{"formula": "zincblende gallium arsenide", "case": "missing gallium atom next to an oxygen-on-arsenic substitution, defect charge 0, total spin 1, approximate point group Cs", "xc": "DD-PBE0 on HSE06 geometries", "spin population summed over all As atoms [electrons]": 1.66, "spin population summed over all Ga atoms [electrons]": 0.34, "spin population summed over all O atoms [electrons]": 0.01}